At the DFT-PBEsol level, the band of the antisymmetric C-H stretch of CH3 bonded to Al (8 modes per cell) at the reacting site after the step O-SiMe3* + Al2Me6 → O-Al2Me5* + SiMe4 (earlier: SiMe3(NMe2) binds at O-H and loses NMe2 as HNMe2) on α-cristobalite SiO₂(101) surface with 4.9 single silanol groups per nm² (1.6 nm² cell) (remark: the product may have lower forms) shows a mean length of the bonds involved in the stretch of 1.106 Å.